Relaxed structures from a DFT study of Mg on Si's site next to Ti on Si's site in SiC (P63mc)

They can include metastable forms and reference structures, such as a clean host or a free molecule. Learned potentials proposed many of the starting structures, and made any amorphous part.

A periodic cell (C200MgSi198Ti, charge -2), relaxed in r2SCAN:
400
Lattice="15.3893 0 0 -7.6947 13.3275 0 0 0 20.1545" pbc="T T T"
Si 0 0.001 0
Si 3.078 0 0
Si 6.156 0.001 0.001
Si 9.233 0.001 0
Si 12.31 0.002 0
Si -1.541 2.667 0.001
Si 1.539 2.666 -0.001
Si 4.617 2.665 0
Si 7.695 2.666 0.002
Si 10.772 2.666 0
Si -3.079 5.331 0
Si -0.001 5.331 -0.001
Si 6.156 5.331 0
Si 9.233 5.331 0.001
Si -4.617 7.996 0.001
Si -1.539 7.996 -0.001
Si 7.695 7.996 0
Si -6.156 10.663 0
Si -3.079 10.662 0.001
Si 0 10.663 -0.002
Si 3.077 10.663 -0.002
Si 6.155 10.662 -0.002
C -0.001 0.001 1.887
C 3.077 0.001 1.886
C 6.156 0 1.888
C 9.234 0.001 1.887
C 12.309 0.001 1.886
C -1.541 2.667 1.887
C 1.539 2.667 1.886
C 4.617 2.666 1.887
C 7.695 2.666 1.889
C 10.772 2.666 1.889
C -3.079 5.331 1.888
C -0.001 5.332 1.886
C 3.078 5.332 1.884
C 6.156 5.331 1.887
C 9.233 5.331 1.889
C -4.617 7.996 1.889
C -1.538 7.995 1.885
C 1.539 7.997 1.885
C 4.616 7.996 1.885
C 7.694 7.996 1.887
C -6.157 10.662 1.887
C -3.078 10.662 1.888
C 0.001 10.662 1.884
C 3.077 10.662 1.885
C 6.153 10.662 1.884
Si -0.001 1.779 2.518
Si 3.077 1.777 2.521
Si 6.155 1.777 2.522
Si 9.233 1.777 2.522
Si 12.311 1.778 2.522
Si -1.539 4.443 2.521
Si 1.539 4.444 2.517
Si 4.616 4.444 2.518
Si 7.694 4.442 2.522
Si 10.772 4.443 2.522
Si -3.077 7.108 2.519
Si 0 7.108 2.519
Si 3.077 7.108 2.518
Si 6.154 7.108 2.518
Si 9.233 7.108 2.521
Si -4.618 9.774 2.521
Si -1.537 9.773 2.516
Si 1.538 9.773 2.518
Si 4.615 9.773 2.516
Si 7.693 9.774 2.518
Si -6.155 12.44 2.522
Si -3.08 12.441 2.522
Si 0 12.438 2.518
Si 3.077 12.439 2.52
Si 6.153 12.439 2.516
C -0.002 1.782 4.405
C 3.077 1.778 4.41
C 6.155 1.777 4.412
C 9.233 1.777 4.416
C 12.31 1.778 4.415
C -1.539 4.444 4.413
C 1.539 4.448 4.406
C 4.616 4.446 4.407
C 7.694 4.443 4.416
C 10.772 4.443 4.416
C -3.076 7.108 4.411
C 0.001 7.108 4.411
C 3.077 7.109 4.411
C 6.153 7.107 4.409
C 9.233 7.108 4.413
C -4.619 9.774 4.411
C -1.534 9.77 4.403
C 1.539 9.772 4.41
C 4.612 9.772 4.407
C 7.689 9.772 4.407
C -6.157 12.44 4.411
C -3.079 12.44 4.41
C 0.002 12.437 4.407
C 3.076 12.439 4.412
C 6.15 12.438 4.404
Si 12.31 -0.001 5.04
Si 15.384 0.003 5.029
Si -1.537 2.666 5.042
Si 1.54 2.67 5.036
Si 4.614 2.669 5.038
Si 7.691 2.664 5.044
Si 10.772 2.665 5.042
Si -3.077 5.332 5.041
Si 0.002 5.332 5.039
Si 3.077 5.331 5.038
Si 6.153 5.331 5.04
Si 9.232 5.332 5.043
Si -4.614 7.998 5.037
Si -1.536 7.997 5.038
Si 1.539 7.996 5.038
Si 4.615 7.996 5.037
Si 7.69 7.997 5.035
Si -3.072 10.66 5.03
Si 0 10.661 5.037
Si 3.076 10.661 5.037
Si 6.149 10.661 5.031
Si 9.226 10.663 5.041
Si -1.538 13.324 5.039
Si 1.537 13.326 5.04
Si 3.076 0.003 5.056
C 3.076 0.006 6.935
C 12.306 0 6.925
C 15.374 0.008 6.893
C -1.54 2.669 6.927
C 1.538 2.679 6.906
C 4.615 2.676 6.909
C 7.692 2.665 6.93
C 10.771 2.666 6.928
C -3.076 5.332 6.926
C 0.001 5.334 6.923
C 3.078 5.334 6.924
C 6.154 5.332 6.924
C 9.233 5.333 6.929
C -4.609 7.995 6.919
C -1.534 7.994 6.922
C 1.54 7.996 6.925
C 4.615 7.997 6.924
C 7.688 7.993 6.916
C -3.062 10.652 6.897
C 0.003 10.659 6.923
C 3.074 10.661 6.923
C 6.142 10.659 6.911
C 9.216 10.659 6.923
C -1.531 13.32 6.91
C 1.539 13.326 6.925
Si -4.602 11.536 7.545
Si 7.669 11.574 7.538
Si 1.512 0.903 7.57
Si 4.636 0.9 7.575
Si 7.691 0.883 7.566
Si 10.77 0.887 7.56
Si 13.847 0.891 7.564
Si 3.077 3.548 7.556
Si 0.004 3.556 7.564
Si 6.148 3.554 7.565
Si 9.23 3.554 7.562
Si 12.312 3.555 7.561
Si -1.535 6.221 7.559
Si 1.54 6.218 7.558
Si 4.616 6.219 7.558
Si 7.69 6.221 7.561
Si 10.775 6.221 7.562
Si -3.072 8.888 7.559
Si 0.002 8.885 7.558
Si 3.078 8.885 7.557
Si 6.155 8.888 7.554
Si 9.234 8.87 7.551
Si 1.536 11.55 7.558
Si -1.541 11.551 7.556
Si 4.611 11.551 7.558
C -4.531 11.384 9.344
C 1.36 0.989 9.377
C 4.785 0.982 9.383
C 3.077 3.552 9.449
C 9.232 8.746 9.409
C 7.567 11.633 9.389
C 7.729 0.884 9.457
C 10.766 0.89 9.454
C 13.794 0.91 9.457
C -0.017 3.591 9.457
C 6.167 3.583 9.457
C 9.233 3.556 9.455
C 12.305 3.558 9.454
C -1.535 6.219 9.454
C 1.541 6.221 9.454
C 4.615 6.222 9.453
C 7.685 6.21 9.455
C 10.785 6.201 9.455
C -3.047 8.853 9.453
C 0.009 8.882 9.454
C 3.078 8.884 9.453
C 6.153 8.887 9.45
C -1.517 11.547 9.451
C 1.54 11.549 9.453
C 4.588 11.55 9.454
Ti -6.158 10.672 10.029
Si -0.028 0.047 10.053
Mg 3.071 0.019 10.059
Si 6.158 0.019 10.06
Si 9.239 0.001 10.076
Si 12.295 0.005 10.076
Si -1.544 2.675 10.073
Si 1.516 2.658 10.058
Si 4.634 2.652 10.06
Si 7.691 2.664 10.071
Si 10.77 2.666 10.074
Si -3.072 5.327 10.076
Si -0.003 5.339 10.077
Si 3.078 5.32 10.072
Si 6.156 5.332 10.077
Si 9.233 5.331 10.074
Si -4.602 7.982 10.069
Si -1.528 7.986 10.077
Si 1.543 7.994 10.076
Si 4.617 7.997 10.074
Si 7.69 7.981 10.075
Si -3.059 10.641 10.068
Si 0.003 10.664 10.075
Si 3.068 10.661 10.077
Si 6.138 10.675 10.068
C -0.003 0.003 11.966
C 12.307 -0.001 11.969
C -1.54 2.669 11.968
C 1.539 2.666 11.966
C 4.616 2.665 11.967
C 7.694 2.665 11.966
C 10.772 2.666 11.966
C -3.075 5.331 11.968
C 0.002 5.334 11.97
C 3.079 5.33 11.966
C 6.154 5.333 11.97
C 9.234 5.332 11.966
C -4.612 7.996 11.968
C -1.533 7.995 11.97
C 1.542 7.996 11.968
C 4.618 7.997 11.967
C 7.693 7.996 11.97
C -3.07 10.66 11.971
C 0.004 10.66 11.969
C 3.077 10.66 11.969
C 6.155 10.664 11.966
C -1.539 13.326 11.967
C 1.541 13.325 11.969
C -6.151 10.665 12.074
C 3.077 -0.001 12.155
Si 0.006 1.774 12.592
Si 3.078 1.756 12.61
Si 6.147 1.772 12.591
Si 9.231 1.776 12.592
Si 12.313 1.777 12.592
Si -1.536 4.442 12.595
Si 1.54 4.433 12.591
Si 4.616 4.432 12.592
Si 7.693 4.441 12.592
Si 10.773 4.443 12.592
Si -3.076 7.11 12.595
Si 0.002 7.107 12.598
Si 3.08 7.104 12.593
Si 6.157 7.107 12.597
Si 9.236 7.112 12.593
Si -4.609 9.781 12.607
Si -1.541 9.777 12.596
Si 1.538 9.774 12.596
Si 4.619 9.776 12.594
Si 7.7 9.778 12.606
Si -3.096 12.449 12.611
Si -0.008 12.442 12.592
Si 3.077 12.439 12.597
Si 6.163 12.445 12.592
Si -6.139 12.456 12.628
C 0.001 1.778 14.498
C 3.078 1.801 14.522
C 6.154 1.776 14.497
C 9.233 1.777 14.493
C 12.311 1.778 14.493
C -1.538 4.443 14.495
C 1.538 4.446 14.494
C 4.618 4.445 14.494
C 7.695 4.443 14.493
C 10.773 4.443 14.492
C -3.076 7.107 14.495
C 0.002 7.108 14.496
C 3.079 7.108 14.493
C 6.155 7.107 14.496
C 9.235 7.11 14.495
C -4.606 9.771 14.513
C -1.534 9.77 14.497
C 1.54 9.773 14.495
C 4.615 9.773 14.494
C 7.684 9.767 14.508
C -6.177 12.438 14.537
C -3.059 12.427 14.523
C 0.003 12.438 14.495
C 3.078 12.438 14.495
C 6.152 12.439 14.496
Si 3.078 0.003 15.102
Si 9.233 -0.001 15.112
Si 12.312 -0.001 15.113
Si 15.386 0 15.127
Si -1.536 2.664 15.113
Si 1.541 2.669 15.121
Si 4.614 2.668 15.121
Si 7.691 2.663 15.112
Si 10.772 2.665 15.112
Si -3.077 5.331 15.113
Si 0.002 5.331 15.113
Si 3.078 5.329 15.112
Si 6.155 5.33 15.112
Si 9.233 5.332 15.112
Si -4.614 7.999 15.118
Si -1.537 7.997 15.114
Si 1.54 7.996 15.113
Si 4.617 7.997 15.113
Si 7.693 7.996 15.117
Si -3.07 10.662 15.127
Si 0 10.663 15.113
Si 3.078 10.662 15.113
Si 6.154 10.663 15.117
Si 9.23 10.663 15.118
Si -1.538 13.324 15.121
C 3.079 0.001 17.009
C 6.16 0.002 17.014
C 9.234 0.001 17.006
C 12.31 0.002 17.006
C 15.383 0.004 17.018
C -1.541 2.667 17.007
C 1.535 2.668 17.014
C 4.621 2.668 17.014
C 7.696 2.666 17.006
C 10.772 2.666 17.004
C -3.078 5.331 17.005
C -0.001 5.331 17.006
C 3.078 5.331 17.005
C 6.157 5.331 17.006
C 9.234 5.331 17.005
C -4.616 7.993 17.011
C -1.539 7.996 17.007
C 1.539 7.996 17.005
C 4.617 7.997 17.005
C 7.695 7.994 17.01
C -3.076 10.658 17.018
C 0.001 10.662 17.007
C 3.078 10.662 17.005
C 6.154 10.663 17.009
C 9.233 10.658 17.014
Si 1.54 0.888 17.636
Si 4.616 0.888 17.636
Si 7.695 0.89 17.637
Si 10.772 0.889 17.634
Si 13.849 0.89 17.639
Si -0.001 3.554 17.637
Si 3.078 3.553 17.636
Si 6.157 3.554 17.637
Si 9.233 3.554 17.634
Si 12.311 3.554 17.634
Si -1.539 6.219 17.634
Si 1.539 6.219 17.633
Si 4.617 6.219 17.633
Si 7.695 6.219 17.635
Si 10.772 6.219 17.636
Si -3.078 8.884 17.639
Si 0 8.885 17.634
Si 3.078 8.885 17.633
Si 6.156 8.885 17.634
Si 9.234 8.885 17.638
Si -4.617 11.552 17.635
Si -1.539 11.552 17.638
Si 1.539 11.552 17.633
Si 4.616 11.552 17.635
Si 7.696 11.551 17.637
C 1.538 0.889 19.533
C 4.617 0.889 19.534
C 7.696 0.89 19.533
C 10.772 0.89 19.53
C 13.848 0.89 19.535
C -0.002 3.555 19.533
C 3.078 3.555 19.532
C 6.157 3.555 19.533
C 9.234 3.554 19.531
C 12.31 3.555 19.531
C -1.54 6.219 19.53
C 1.538 6.22 19.53
C 4.617 6.219 19.529
C 7.695 6.219 19.531
C 10.772 6.218 19.532
C -3.078 8.883 19.534
C 0 8.885 19.53
C 3.078 8.885 19.53
C 6.156 8.885 19.53
C 9.234 8.884 19.534
C -4.617 11.551 19.533
C -1.538 11.551 19.534
C 1.539 11.552 19.53
C 4.615 11.552 19.531
C 7.694 11.551 19.533
Si 3.078 5.331 20.152
Si 1.539 7.996 20.152
Si 4.617 7.996 20.152
